With r²SCAN+U, we obtain for Mg2MnO4 in P4122 an average on-site plus induced spin moment μ_s per Mn of 3 μ_B. Calculations on Nd2Co(SO4)2(TeO3)2 in P-1 with r²SCAN+U yield an average on-site plus induced spin moment μ_s per Co of 3 μ_B.